| Formula | Space group | Case | Method | Remark | Result |
|---|---|---|---|---|---|
| hydroxylated α-Al2O3(0001), with 15.3 bridging OH per nm² | - | reaction O-SiMe3* + AlMe3 → O-AlMe2* + SiMe4 (inhibitor's displacement; following O-H* + SiMe3(NMe2) → O-SiMe3* + HNMe2; the grafted Si is bonded to one O of the surface), 1.37 nm² cell | rev-vdW-DF2//r²SCAN+rVV10 | not checked against measurements; a higher saddle may lie on the way; other bonds change too | activation barrier (from the adsorbed state) 2.08 eV; transition-state energy (relative to the separated reactants) 1.61 eV; reverse barrier (from the adsorbed products) 3.09 eV; overall barrier (largest rise from any state to a later one, desorption included) 2.08 eV |
| tetragonal BaTiO₃ | #99 | Ge_Ba defect, using elemental reference phases for the atomic chemical potentials | rev-vdW-DF2 with HSE06 band edges | the perfect host is probably unstable at 0 K; not checked against measurements | formation energy with Fermi level in mid gap 4.83 eV; most stable charge with Fermi level in mid gap 0.00 e |
| pristine Cu₂O(111) surface | - | reaction Cu* + CH3OH(g) → Cu(OCH3)* + H* (on O) at a top Cu atom (originally bonded to 1 O), 1.24 nm² supercell | HSE06-D3(BJ)//r²SCAN+rVV10 | not checked against measurements; its electronic state is in doubt | reaction energy of the ligand's uptake 0.40 eV |
| the reaction CHC* → C2* + H* on Ru(0001) precovered with 5.9 N per nm² | - | 1.02 nm² cell | rev-vdW-DF2 | this method missed its lab check on clean surfaces' barriers; the layer rearranges into a higher form than its reference, and a lower one may exist | activation barrier from the adsorbed reactant 1.76 eV; reverse activation barrier from the separately adsorbed products 1.08 eV; energy of the transition state less that on the clean surface, both relative to the gas 1.31 eV |
| Cr-substituted wurtzite AlN (25% cation-site substitution) | - | stress-free, Al₃₆Cr₁₂N₄₈ SQS supercell, one configuration | HSE06 | - | longitudinal sound speed along c at open circuit 8.89 km/s |
| amorphous gallium-zinc oxide (1:1 Ga:Zn) | - | O atom (bonded to 1 Ga and 3 Zn; 2.56 Å from the defect) at interstitial H (charge -1; as H on metal; nearest metals Zn at 1.7 Å, Zn at 1.9 Å, Zn at 2.3 Å, Zn at 2.8 Å and Zn at 3.0 Å) | HSE06 on r²SCAN geometries | such values missed their lab check; a learned potential made the glass; usually not the lowest form at this charge; includes a lasting rearrangement of the glass | quadrupole coupling C_Q of ¹⁷O 2.36 MHz |
| amorphous HfO2 with 6.7 OH per nm² | - | reaction O-H* + Hf(MeCp)2Me(OMe) → O-Hf(MeCp)2Me* + MeOH (Hf(MeCp)2Me(OMe) = methoxo(methyl)bis(methylcyclopentadienyl)hafnium) at a full inhibitor layer of trimethoxy(propyl)silane (bound by Si(nPr)(OMe)3 + H* → SiC5H13O2* + CH4O; 2.5 per nm²), 1.19 nm² cell | ωB97M-V//r²SCAN+rVV10 | not checked against measurements; a structure isn't fully relaxed; from a constrained structure, not a true saddle; one patch of a glass that a learned potential made | transition-state energy (relative to the separated reactants) 3.84 eV; activation barrier (from the adsorbed state) 4.82 eV; shift of the transition-state energy by the inhibitor (inhibited less uninhibited surface, each at its best site) 4.58 eV |
| the gas-phase reaction SnCl2(thf) → SnCl2 + THF | - | thf: tetrahydrofuran | PBE0-D3(BJ) | not checked against measurements | bond dissociation enthalpy at 298 K 79.2 kJ/mol; reaction entropy at 298 K and 1 bar 164 J/(mol K) |